Formula; Symmetry; Method; Remark; Computed band-gap energy [eV]
Pr2ThS5; #62; HSE06; 4f levels left out; 2.19
Zn5BeGa2Al10O24; #5; HSE06; -; 5.90